DFT results

GaAlN2(11-20) (space group P3m1), 4.7 Å thick; DFT (PBEsol); average nearest-neighbour interatomic distance: 1.843 Å; slab thickness between the outermost nuclei: 3.239 Å; minimum interatomic distance: 1.802 Å
LaTiAl4(11-20) (space group P6/mmm), 6.7 Å thick; DFT (PBE) (remark: doubtful: it includes the strain energy of another functional's geometry); surface formation energy: 1.1 J m⁻²
InGa3S4, two-dimensional crystal; DFT-LDA (remark: doubtful); ionization potential: 6.3 eV
SnSe2, Bi substituting for Sn in a sheet, 25% Bi; HSE03; calculated largest E_g near the Fermi energy: 0.461 eV; calculated energy gap between occupied and unoccupied states: 0.000 eV
La2Br5Cl (space group Pm); DFT (PBEsol); calculated band-gap energy: 3.2 eV
ZrTi4N5(100) (space group C2/m), 13.1 Å thick; r2SCAN meta-GGA; workfunction: 3.8 eV
In2Ga2AlAs5 (space group Cm), (010) surface, 6.1 Å film; DFT-LDA; ionization potential: 5.2 eV
Li2AgIn (space group F-43m), neutral v(Ag), 32 atoms per supercell; r2SCAN meta-GGA; density of states within about 0.4 eV of the Fermi energy: 0.322 states/eV per atom